Relaxed structures from a DFT study of SiH3N(CH3)2 adsorbed on Ni/Si-terminated NiSi(111) precovered with 7.8 Ni per nm²

They can include metastable forms and reference structures, such as a clean host or a free molecule. Learned potentials proposed many of the starting structures, and made any amorphous part.

A slab (C2H9NNi51Si49), relaxed in rev-vdW-DF2 with the first 51 atoms held:
112
Lattice="12.2077 0 0 -3.6401 9.4845 0 0 0 27.5" pbc="T T F"
Si 10.925 0.632 6
Si 5.643 3.794 6
Si 0.36 6.955 6
Ni 10.224 2.833 6.214
Ni 4.942 5.995 6.214
Ni -0.341 9.156 6.214
Si 5.426 0.475 6.349
Si 0.144 3.637 6.349
Si 7.069 6.798 6.349
Si 1.746 1.488 6.425
Si 8.671 4.65 6.425
Si 3.389 7.811 6.425
Ni 3.874 2.291 6.56
Ni -1.409 5.453 6.56
Ni 5.516 8.614 6.56
Si 8.455 1.331 6.774
Si 3.172 4.492 6.774
Si -2.11 7.654 6.774
Ni 6.365 2.25 7.511
Ni 1.083 5.412 7.511
Ni 8.008 8.573 7.511
Ni -0.119 1.743 7.78
Ni 6.806 4.905 7.78
Ni 1.523 8.066 7.78
Si 9.998 2.662 8.517
Si 4.716 5.824 8.517
Si -0.567 8.985 8.517
Ni 2.372 1.702 8.731
Ni 9.297 4.863 8.731
Ni 4.015 8.025 8.731
Si 6.102 0.357 8.942
Si 4.499 2.505 8.866
Si 0.82 3.518 8.942
Si -0.783 5.667 8.866
Si 7.745 6.68 8.942
Si 6.142 8.828 8.866
Ni 8.229 1.16 9.077
Ni 2.947 4.321 9.077
Ni -2.336 7.483 9.077
Si 0.603 0.2 9.291
Si 7.528 3.361 9.291
Si 2.246 6.522 9.291
Ni 10.721 1.119 10.028
Ni 5.438 4.28 10.028
Ni 0.156 7.441 10.028
Ni 4.236 0.612 10.296
Ni -1.046 3.773 10.296
Ni 5.879 6.934 10.296
Si 2.147 1.531 11.033
Si 9.072 4.692 11.033
Si 3.789 7.854 11.033
Ni 8.376 6.904 11.249
Ni 6.719 0.579 11.254
Ni 1.452 3.732 11.262
Si 8.856 1.367 11.436
Si 5.193 2.393 11.438
Si 3.583 4.537 11.445
Si -0.044 5.553 11.406
Si 6.836 8.707 11.392
Si -1.679 7.665 11.47
Ni 0.41 0.007 11.575
Ni 7.336 3.204 11.627
Ni 2.061 6.372 11.654
Si -0.347 2.216 11.782
Si 6.6 5.403 11.801
Si 1.291 8.559 11.77
Ni 9.775 3.124 12.58
Ni 4.523 6.291 12.576
Ni -0.812 9.482 12.586
Ni -1.895 5.678 12.667
Ni 4.992 8.882 12.725
Ni 3.328 2.587 12.802
Si 6.432 0.211 13.537
Si 1.179 3.369 13.561
Si 8.175 6.677 13.555
Ni 7.41 8.83 13.609
Ni 5.829 2.471 13.665
Ni 0.548 5.586 13.66
Si 0.939 0.093 13.925
Ni 1.085 8.098 13.909
Si 9.585 1.035 14.022
Ni -0.522 1.871 13.979
Si 4.404 4.216 14.019
Ni 6.487 5.117 14.022
Si 7.901 3.368 14.1
Si 2.627 6.443 14.099
Si 4.182 1.011 14.294
Si -1.079 4.164 14.391
Si 5.844 7.382 14.421
Si -1.129 6.893 14.472
Ni 9.159 5.22 14.871
Ni 3.788 8.253 14.865
Ni 2.039 1.827 14.975
Ni 7.664 1.293 15.067
Ni 2.475 4.381 15.069
Ni -0.792 8.963 15.173
Ni 9.65 2.812 15.338
Ni 9.112 7.809 15.311
Ni 4.411 5.957 15.378
H 1.396 2.046 16.417
H 11.209 0.815 16.657
H -0.527 8.737 16.707
Si 1.92 0.484 16.885
N -3.153 8.863 17.149
C 11.422 0.073 17.441
H 6.955 8.831 17.458
H -1.931 7.348 18.013
H 2.397 0.905 18.24
H 8.52 7.128 18.239
C -2.876 7.87 18.217
H 11.468 0.586 18.42
H -2.814 8.357 19.208

A slab (C2H9NNi51Si49), relaxed in rev-vdW-DF2 with the first 51 atoms held:
112
Lattice="12.2077 0 0 -3.6401 9.4845 0 0 0 27.5" pbc="T T F"
Si 10.925 0.632 6
Si 5.643 3.794 6
Si 0.36 6.955 6
Ni 10.224 2.833 6.214
Ni 4.942 5.995 6.214
Ni -0.341 9.156 6.214
Si 5.426 0.475 6.349
Si 0.144 3.637 6.349
Si 7.069 6.798 6.349
Si 1.746 1.488 6.425
Si 8.671 4.65 6.425
Si 3.389 7.811 6.425
Ni 3.874 2.291 6.56
Ni -1.409 5.453 6.56
Ni 5.516 8.614 6.56
Si 8.455 1.331 6.774
Si 3.172 4.492 6.774
Si -2.11 7.654 6.774
Ni 6.365 2.25 7.511
Ni 1.083 5.412 7.511
Ni 8.008 8.573 7.511
Ni -0.119 1.743 7.78
Ni 6.806 4.905 7.78
Ni 1.523 8.066 7.78
Si 9.998 2.662 8.517
Si 4.716 5.824 8.517
Si -0.567 8.985 8.517
Ni 2.372 1.702 8.731
Ni 9.297 4.863 8.731
Ni 4.015 8.025 8.731
Si 6.102 0.357 8.942
Si 4.499 2.505 8.866
Si 0.82 3.518 8.942
Si -0.783 5.667 8.866
Si 7.745 6.68 8.942
Si 6.142 8.828 8.866
Ni 8.229 1.16 9.077
Ni 2.947 4.321 9.077
Ni -2.336 7.483 9.077
Si 0.603 0.2 9.291
Si 7.528 3.361 9.291
Si 2.246 6.522 9.291
Ni 10.721 1.119 10.028
Ni 5.438 4.28 10.028
Ni 0.156 7.441 10.028
Ni 4.236 0.612 10.296
Ni -1.046 3.773 10.296
Ni 5.879 6.934 10.296
Si 2.147 1.531 11.033
Si 9.072 4.692 11.033
Si 3.789 7.854 11.033
Ni 8.375 6.904 11.249
Ni 6.719 0.579 11.254
Ni 1.451 3.732 11.261
Si 8.856 1.368 11.436
Si 5.192 2.393 11.438
Si 3.583 4.537 11.444
Si -0.045 5.553 11.407
Si 6.835 8.707 11.393
Si -1.68 7.666 11.47
Ni 0.409 0.007 11.575
Ni 7.336 3.204 11.627
Ni 2.06 6.372 11.654
Si -0.347 2.216 11.782
Si 6.599 5.404 11.801
Si 1.29 8.559 11.771
Ni 9.774 3.125 12.58
Ni 4.522 6.292 12.577
Ni -0.813 9.483 12.588
Ni -1.896 5.679 12.668
Ni 4.99 8.883 12.725
Ni 3.327 2.588 12.802
Si 6.431 0.213 13.537
Si 1.178 3.372 13.56
Si 8.174 6.679 13.556
Ni 7.408 8.833 13.609
Ni 5.827 2.472 13.666
Ni 0.546 5.59 13.661
Si 0.937 0.095 13.925
Ni 1.082 8.101 13.911
Si 9.584 1.037 14.021
Ni -0.523 1.873 13.978
Si 4.402 4.217 14.02
Ni 6.486 5.119 14.023
Si 7.9 3.37 14.1
Si 2.625 6.446 14.099
Si 4.181 1.012 14.296
Si -1.08 4.166 14.391
Si 5.842 7.384 14.42
Si -1.133 6.896 14.474
Ni 9.157 5.223 14.872
Ni 3.787 8.255 14.866
Ni 2.038 1.829 14.974
Ni 7.663 1.295 15.067
Ni 2.474 4.384 15.069
Ni -0.795 8.965 15.177
Ni 9.649 2.814 15.338
Ni 9.107 7.814 15.312
Ni 4.409 5.959 15.378
H 1.394 2.051 16.413
H 11.21 0.841 16.651
H -0.539 8.737 16.713
Si 1.912 0.488 16.886
N -3.167 8.875 17.147
C 11.412 0.094 17.433
H 6.938 8.858 17.442
H -1.96 7.353 18.02
H 2.386 0.91 18.242
H 8.488 7.15 18.244
C -2.9 7.884 18.22
H 11.455 0.601 18.416
H -2.835 8.374 19.209

A slab (C2H9NNi51Si49), relaxed in rev-vdW-DF2 with the first 51 atoms held:
112
Lattice="12.2077 0 0 -3.6401 9.4845 0 0 0 27.5" pbc="T T F"
Si 10.925 0.632 6
Si 5.643 3.794 6
Si 0.36 6.955 6
Ni 10.224 2.833 6.214
Ni 4.942 5.995 6.214
Ni -0.341 9.156 6.214
Si 5.426 0.475 6.349
Si 0.144 3.637 6.349
Si 7.069 6.798 6.349
Si 1.746 1.488 6.425
Si 8.671 4.65 6.425
Si 3.389 7.811 6.425
Ni 3.874 2.291 6.56
Ni -1.409 5.453 6.56
Ni 5.516 8.614 6.56
Si 8.455 1.331 6.774
Si 3.172 4.492 6.774
Si -2.11 7.654 6.774
Ni 6.365 2.25 7.511
Ni 1.083 5.412 7.511
Ni 8.008 8.573 7.511
Ni -0.119 1.743 7.78
Ni 6.806 4.905 7.78
Ni 1.523 8.066 7.78
Si 9.998 2.662 8.517
Si 4.716 5.824 8.517
Si -0.567 8.985 8.517
Ni 2.372 1.702 8.731
Ni 9.297 4.863 8.731
Ni 4.015 8.025 8.731
Si 6.102 0.357 8.942
Si 4.499 2.505 8.866
Si 0.82 3.518 8.942
Si -0.783 5.667 8.866
Si 7.745 6.68 8.942
Si 6.142 8.828 8.866
Ni 8.229 1.16 9.077
Ni 2.947 4.321 9.077
Ni -2.336 7.483 9.077
Si 0.603 0.2 9.291
Si 7.528 3.361 9.291
Si 2.246 6.522 9.291
Ni 10.721 1.119 10.028
Ni 5.438 4.28 10.028
Ni 0.156 7.441 10.028
Ni 4.236 0.612 10.296
Ni -1.046 3.773 10.296
Ni 5.879 6.934 10.296
Si 2.147 1.531 11.033
Si 9.072 4.692 11.033
Si 3.789 7.854 11.033
Ni 6.73 0.588 11.235
Ni 1.446 3.73 11.261
Ni 8.372 6.904 11.261
Si 8.863 1.371 11.434
Si 5.187 2.394 11.438
Si 3.576 4.532 11.444
Si -0.054 5.545 11.416
Si 6.849 8.709 11.398
Si -1.689 7.675 11.452
Ni 0.415 0.023 11.584
Ni 7.33 3.206 11.627
Ni 2.054 6.373 11.643
Si -0.35 2.226 11.784
Si 6.595 5.407 11.805
Si 1.312 8.564 11.759
Ni 9.76 3.131 12.576
Ni 4.506 6.291 12.57
Ni -0.799 9.464 12.611
Ni -1.916 5.688 12.694
Ni 5.006 8.886 12.717
Ni 3.308 2.579 12.797
Si 6.443 0.262 13.513
Si 1.169 3.392 13.574
Si 8.156 6.679 13.59
Ni 7.43 8.838 13.628
Ni 5.812 2.505 13.668
Ni 0.53 5.62 13.674
Si 0.953 0.2 13.938
Ni 1.124 8.164 13.914
Ni -0.56 1.907 13.971
Si 4.358 4.22 14.033
Ni 6.446 5.117 14.018
Si 9.571 1.004 14.075
Si 7.883 3.372 14.087
Si 2.617 6.486 14.077
Si -1.05 7.196 14.131
Si 4.184 1.084 14.339
Si -1.112 4.191 14.38
Si 5.834 7.38 14.398
Ni 3.788 8.284 14.842
Ni 9.086 5.174 14.874
Ni 2.033 1.907 15.015
Ni 7.637 1.32 15.083
Ni 2.427 4.463 15.079
Ni -0.746 9.049 15.238
Ni 9.631 2.815 15.341
Ni -2.961 7.878 15.269
Ni 4.387 5.981 15.375
H 8.648 8.533 16.686
H -0.316 9.082 16.73
H 11.557 1.557 16.765
N 1.46 1.491 17.007
Si -2.052 9.141 17.003
H 0.087 3.079 17.33
C 0.127 1.982 17.418
H 3.485 1.735 17.623
H 2.466 3.192 17.775
C 2.485 2.096 17.895
H -1.932 8.726 18.439
H -0.086 1.699 18.466
H 2.284 1.853 18.955

A slab (C2H9NNi51Si49), relaxed in rev-vdW-DF2 with the first 51 atoms held:
112
Lattice="12.2077 0 0 -3.6401 9.4845 0 0 0 27.5" pbc="T T F"
Si 10.925 0.632 6
Si 5.643 3.794 6
Si 0.36 6.955 6
Ni 10.224 2.833 6.214
Ni 4.942 5.995 6.214
Ni -0.341 9.156 6.214
Si 5.426 0.475 6.349
Si 0.144 3.637 6.349
Si 7.069 6.798 6.349
Si 1.746 1.488 6.425
Si 8.671 4.65 6.425
Si 3.389 7.811 6.425
Ni 3.874 2.291 6.56
Ni -1.409 5.453 6.56
Ni 5.516 8.614 6.56
Si 8.455 1.331 6.774
Si 3.172 4.492 6.774
Si -2.11 7.654 6.774
Ni 6.365 2.25 7.511
Ni 1.083 5.412 7.511
Ni 8.008 8.573 7.511
Ni -0.119 1.743 7.78
Ni 6.806 4.905 7.78
Ni 1.523 8.066 7.78
Si 9.998 2.662 8.517
Si 4.716 5.824 8.517
Si -0.567 8.985 8.517
Ni 2.372 1.702 8.731
Ni 9.297 4.863 8.731
Ni 4.015 8.025 8.731
Si 6.102 0.357 8.942
Si 4.499 2.505 8.866
Si 0.82 3.518 8.942
Si -0.783 5.667 8.866
Si 7.745 6.68 8.942
Si 6.142 8.828 8.866
Ni 8.229 1.16 9.077
Ni 2.947 4.321 9.077
Ni -2.336 7.483 9.077
Si 0.603 0.2 9.291
Si 7.528 3.361 9.291
Si 2.246 6.522 9.291
Ni 10.721 1.119 10.028
Ni 5.438 4.28 10.028
Ni 0.156 7.441 10.028
Ni 4.236 0.612 10.296
Ni -1.046 3.773 10.296
Ni 5.879 6.934 10.296
Si 2.147 1.531 11.033
Si 9.072 4.692 11.033
Si 3.789 7.854 11.033
Ni 6.741 0.579 11.228
Ni 1.44 3.734 11.244
Ni 8.366 6.896 11.242
Si 5.212 2.389 11.413
Si 3.577 4.529 11.438
Si -0.079 5.545 11.427
Si -1.702 7.705 11.426
Si 6.858 8.709 11.407
Si 8.881 1.372 11.465
Ni 0.404 0.04 11.6
Ni 7.34 3.193 11.62
Ni 2.049 6.362 11.626
Si -0.372 2.234 11.797
Si 6.564 5.387 11.792
Si 1.303 8.559 11.786
Ni 9.746 3.158 12.621
Ni 4.473 6.293 12.581
Ni -0.801 9.476 12.617
Ni 3.354 2.568 12.721
Ni -1.933 5.747 12.747
Ni 5.022 8.866 12.724
Si 6.491 0.282 13.499
Si 1.16 3.42 13.532
Si 8.097 6.553 13.531
Ni 5.808 2.494 13.664
Ni 0.512 5.646 13.676
Ni 7.46 8.762 13.654
Si -0.925 7.407 13.935
Si 0.927 0.142 14.026
Ni -0.534 1.889 13.994
Si 4.306 4.176 14.045
Ni 6.389 5.055 13.992
Ni 1.15 8.252 14.005
Si 9.605 0.941 14.12
Si 7.868 3.329 14.115
Si 2.585 6.476 14.095
Si 4.214 1.028 14.344
Si -1.113 4.198 14.414
Si 5.822 7.33 14.398
Ni 2.158 1.906 14.827
Ni 3.775 8.263 14.829
Ni 9.049 5.097 14.914
Ni 7.652 1.284 15.111
Ni 2.385 4.441 15.1
Ni -2.837 7.561 15.124
Ni 9.657 2.763 15.354
Ni 4.359 5.949 15.374
Ni -0.92 9.142 15.397
H 9.251 6.279 16.125
H 2.351 1.03 16.208
Si -1.638 7.727 17.016
H 0.064 0.23 17.238
H -0.733 6.668 17.562
C -3.461 9.392 18.281
N -2.434 8.366 18.391
H 7.772 9.009 18.635
H 0.444 0.79 18.891
H -1.412 7.151 19.774
C -2.207 7.907 19.751
H 9.082 7.461 20.174
H -1.91 8.749 20.401

A slab (C2H9NNi51Si49), relaxed in rev-vdW-DF2 with the first 51 atoms held:
112
Lattice="12.2077 0 0 -3.6401 9.4845 0 0 0 27.5" pbc="T T F"
Si 10.925 0.632 6
Si 5.643 3.794 6
Si 0.36 6.955 6
Ni 10.224 2.833 6.214
Ni 4.942 5.995 6.214
Ni -0.341 9.156 6.214
Si 5.426 0.475 6.349
Si 0.144 3.637 6.349
Si 7.069 6.798 6.349
Si 1.746 1.488 6.425
Si 8.671 4.65 6.425
Si 3.389 7.811 6.425
Ni 3.874 2.291 6.56
Ni -1.409 5.453 6.56
Ni 5.516 8.614 6.56
Si 8.455 1.331 6.774
Si 3.172 4.492 6.774
Si -2.11 7.654 6.774
Ni 6.365 2.25 7.511
Ni 1.083 5.412 7.511
Ni 8.008 8.573 7.511
Ni -0.119 1.743 7.78
Ni 6.806 4.905 7.78
Ni 1.523 8.066 7.78
Si 9.998 2.662 8.517
Si 4.716 5.824 8.517
Si -0.567 8.985 8.517
Ni 2.372 1.702 8.731
Ni 9.297 4.863 8.731
Ni 4.015 8.025 8.731
Si 6.102 0.357 8.942
Si 4.499 2.505 8.866
Si 0.82 3.518 8.942
Si -0.783 5.667 8.866
Si 7.745 6.68 8.942
Si 6.142 8.828 8.866
Ni 8.229 1.16 9.077
Ni 2.947 4.321 9.077
Ni -2.336 7.483 9.077
Si 0.603 0.2 9.291
Si 7.528 3.361 9.291
Si 2.246 6.522 9.291
Ni 10.721 1.119 10.028
Ni 5.438 4.28 10.028
Ni 0.156 7.441 10.028
Ni 4.236 0.612 10.296
Ni -1.046 3.773 10.296
Ni 5.879 6.934 10.296
Si 2.147 1.531 11.033
Si 9.072 4.692 11.033
Si 3.789 7.854 11.033
Ni 1.439 3.737 11.237
Ni 8.376 6.904 11.222
Ni 6.723 0.57 11.254
Si 8.858 1.375 11.434
Si 5.207 2.38 11.425
Si 3.576 4.526 11.42
Si -0.069 5.551 11.417
Si -1.699 7.698 11.442
Si 6.841 8.709 11.44
Ni 0.398 0.044 11.631
Ni 7.332 3.205 11.618
Ni 2.055 6.365 11.604
Si -0.356 2.24 11.8
Si 6.594 5.4 11.779
Si 1.273 8.555 11.806
Ni 9.764 3.151 12.576
Ni 4.474 6.292 12.602
Ni -0.821 9.468 12.593
Ni 3.348 2.571 12.734
Ni -1.914 5.73 12.724
Ni 4.966 8.888 12.764
Si 6.442 0.26 13.549
Si 1.169 3.463 13.53
Si 8.085 6.634 13.5
Ni 5.8 2.493 13.667
Ni 0.545 5.675 13.668
Ni 7.407 8.847 13.704
Si 9.585 1.101 13.973
Ni -0.517 1.941 14.014
Si 4.332 4.207 13.955
Ni 6.392 5.108 13.99
Si 2.603 6.6 14.019
Ni 1.082 8.265 14.018
Si 0.923 0.183 14.092
Si 7.861 3.358 14.084
Si -0.981 7.313 14.097
Si 4.155 1.058 14.395
Si -1.1 4.234 14.407
Si 5.794 7.368 14.373
Ni 2.102 1.953 14.84
Ni 9.043 5.147 14.826
Ni 3.78 8.366 15.047
Ni 7.675 1.338 15.078
Ni 2.433 4.514 15.064
Ni -2.931 7.637 15.098
Ni 9.652 2.841 15.352
Ni 4.337 5.982 15.404
Ni -0.939 9.127 15.357
H 3.485 4.9 16.275
Si 3.568 7.206 17.137
N 3.836 9.022 17.055
H 5.428 0.073 17.177
H 5.944 8.788 17.197
H 9.015 0.985 17.343
H 6.564 1.447 17.303
H 2.131 7.067 17.515
C 6.396 0.39 17.587
C 5.147 9.422 17.612
H 4.433 6.786 18.294
H 6.362 0.334 18.691
H 5.141 9.325 18.713

A slab (Ni51Si48), relaxed in rev-vdW-DF2 with the first 51 atoms held:
99
Lattice="12.2077 0 0 -3.6401 9.4845 0 0 0 27.5" pbc="T T F"
Si 10.925 0.632 6
Si 5.643 3.794 6
Si 0.36 6.955 6
Ni 10.224 2.833 6.214
Ni 4.942 5.995 6.214
Ni -0.341 9.156 6.214
Si 5.426 0.475 6.349
Si 0.144 3.637 6.349
Si 7.069 6.798 6.349
Si 1.746 1.488 6.425
Si 8.671 4.65 6.425
Si 3.389 7.811 6.425
Ni 3.874 2.291 6.56
Ni -1.409 5.453 6.56
Ni 5.516 8.614 6.56
Si 8.455 1.331 6.774
Si 3.172 4.492 6.774
Si -2.11 7.654 6.774
Ni 6.365 2.25 7.511
Ni 1.083 5.412 7.511
Ni 8.008 8.573 7.511
Ni -0.119 1.743 7.78
Ni 6.806 4.905 7.78
Ni 1.523 8.066 7.78
Si 9.998 2.662 8.517
Si 4.716 5.824 8.517
Si -0.567 8.985 8.517
Ni 2.372 1.702 8.731
Ni 9.297 4.863 8.731
Ni 4.015 8.025 8.731
Si 6.102 0.357 8.942
Si 4.499 2.505 8.866
Si 0.82 3.518 8.942
Si -0.783 5.667 8.866
Si 7.745 6.68 8.942
Si 6.142 8.828 8.866
Ni 8.229 1.16 9.077
Ni 2.947 4.321 9.077
Ni -2.336 7.483 9.077
Si 0.603 0.2 9.291
Si 7.528 3.361 9.291
Si 2.246 6.522 9.291
Ni 10.721 1.119 10.028
Ni 5.438 4.28 10.028
Ni 0.156 7.441 10.028
Ni 4.236 0.612 10.296
Ni -1.046 3.773 10.296
Ni 5.879 6.934 10.296
Si 2.147 1.531 11.033
Si 9.072 4.692 11.033
Si 3.789 7.854 11.033
Ni 6.727 0.575 11.237
Ni 1.445 3.737 11.237
Ni 8.37 6.899 11.237
Si 8.864 1.371 11.438
Si 5.21 2.387 11.421
Si 3.581 4.533 11.438
Si -0.073 5.548 11.421
Si -1.702 7.694 11.438
Si 6.853 8.71 11.421
Ni 0.409 0.044 11.623
Ni 7.334 3.206 11.623
Ni 2.051 6.367 11.623
Si -0.358 2.234 11.795
Si 6.567 5.396 11.795
Si 1.284 8.557 11.795
Ni 9.761 3.139 12.586
Ni 4.479 6.301 12.586
Ni -0.804 9.462 12.586
Ni 3.356 2.566 12.726
Ni -1.926 5.727 12.726
Ni 4.999 8.888 12.726
Si 6.442 0.296 13.513
Si 1.16 3.458 13.513
Si 8.085 6.619 13.513
Ni 5.795 2.507 13.67
Ni 0.512 5.669 13.67
Ni 7.437 8.83 13.671
Si 9.592 1.036 14.033
Ni -0.521 1.927 14.007
Si 4.309 4.197 14.033
Ni 6.404 5.088 14.007
Si -0.973 7.359 14.033
Ni 1.121 8.25 14.007
Si 0.94 0.175 14.082
Si 7.865 3.336 14.082
Si 2.582 6.498 14.082
Si 4.169 1.055 14.405
Si -1.113 4.216 14.405
Si 5.812 7.377 14.405
Ni 2.107 1.96 14.83
Ni 9.033 5.122 14.83
Ni 3.75 8.283 14.83
Ni 7.661 1.303 15.091
Ni 2.379 4.465 15.09
Ni -2.904 7.626 15.091
Ni 9.641 2.808 15.359
Ni 4.359 5.97 15.36
Ni -0.924 9.131 15.359
